DFT results

According to r2SCAN, CuCrVS4 in Imma has a worst-axis ρ0λ of 64.0 ×10⁻¹⁶ Ω m² and a transport spin polarisation of 70 %. At the r2SCAN level, La5Zn4Sn in P4/mmm shows a worst-axis ρ0λ of 33.4 ×10⁻¹⁶ Ω m² and a transport spin polarisation of 1 %. According to r2SCAN, NbRu₂P₁₂ in C2/c has a worst-axis ρ0λ of 80.5 ×10⁻¹⁶ Ω m². According to r2SCAN, Hf₄CN in I4₁md has a worst-axis ρ0λ of 18.9 ×10⁻¹⁶ Ω m². According to r2SCAN, Hf4SnSiC2 in P-6m2 has a worst-axis ρ0λ of 40.3 ×10⁻¹⁶ Ω m². At the r2SCAN+rVV10 level, ordered Hf₀.₅Zr₀.₅Bi₂ in I422 shows a worst-axis ρ0λ of 62.4 ×10⁻¹⁶ Ω m². According to r2SCAN, YCo₃Ge₂ in P6/mmm has a worst-axis ρ0λ of 35.5 ×10⁻¹⁶ Ω m². According to r2SCAN, La2RhCu3Sb4 in P-4m2 has a worst-axis ρ0λ of 33.6 ×10⁻¹⁶ Ω m². At the r2SCAN level, FePd₅Pt₆ in Immm shows a worst-axis ρ0λ of 10.1 ×10⁻¹⁶ Ω m² and a transport spin polarisation of 36 %. According to r2SCAN, BaRh₂GeP in I4mm has a worst-axis ρ0λ of 36.5 ×10⁻¹⁶ Ω m². At the r2SCAN level, La₂ZnGa₂ in C2/m shows a worst-axis ρ0λ of 35.8 ×10⁻¹⁶ Ω m² and a transport spin polarisation of 22 %. At the r2SCAN level, La₅ScMg₄ in P4/mmm shows a worst-axis ρ0λ of 51.4 ×10⁻¹⁶ Ω m² and a transport spin polarisation of 5 %.